First-principles data

## the aqueous cleavage of the Al-Sb bond of Al(OH)2(H2O)-SbH2 (a cluster model of AlSb) by HCl, 3 further explicit waters, etchant at 1 mol/L, its parts already together, a path on which the metal first binds the new group
B3LYP-D4/C-PCM results
remark: this method missed its lab check; the metal has fewer neighbors than in many solids, so may react far more easily than its film; the metal may hold too few waters; ωB97M-V's barriers on metals are below measured ones
increase in Gibbs energy at 25 °C across the pair of points setting the barrier in ωB97M-V: 45.6 kJ/mol

## hydroxylated ZrO2(-111) in the monoclinic phase, with 4.5 bridging OH/nm², tricarbonyl(trimethylenemethane)ruthenium adsorbed on a full inhibitor layer of butylphosphonic acid (bound by BuPO3H2 + OH* → PC4H10O3* + H2O; 4.5 per nm²), less one molecule per cell,, 1.33 nm² cell, gas at 10 Pa
transition-state theory on ωB97M-V//r2SCAN+rVV10 results
remark: not checked against measurements; the reference layer relaxed to a lower form; with estimated vibrations
log10 θeq of the intact molecule at 250 °C, neglecting reactions: -8.1

## solid Ga(PMe3)H3, molecular crystal, space group P21/m, 2 formula units per primitive cell
PBE0-D4//rev-vdW-DF2 results
remark: the same calculation in rev-vdW-DF2 missed its lab check on differences between like compounds; melting and decomposition are ignored; this method overstates metal-organics' vapor pressures, on average over tenfold
common logarithm of the equilibrium vapor pressure in Pa at -25 °C: -2.1
common logarithm of the equilibrium vapor pressure in Pa at 25 °C: 0.8
common logarithm of the equilibrium vapor pressure in Pa at 75 °C: 2.9
sublimation temperature at 1 Torr vapor pressure: 328 K

## ordered Hf0.5Zr0.5O2 (Pc), O-site N (N_O), polar orthorhombic phase, Hf and Zr in alternate (001) planes, charge 0, spin 1/2, on the O site with 2 Hf and 1 Zr at a mean 2.11 Å, about C1 symmetry, nucleus: O with 2 Hf at 2.04 to 2.16 Å and 1 Zr at 2.15 Å, 2.67 Å from the atom with the most spin
HSE results
remark: this charge is never the stable one
principal component of A(¹⁷O) with the smallest absolute value: -7.53 MHz
intermediate-magnitude principal value of the ¹⁷O hyperfine tensor: -7.59 MHz
¹⁷O HFC principal value Aii (greatest in magnitude): -30.1 MHz
core-polarisation term of the isotropic ¹⁷O HFCC: 6.07 MHz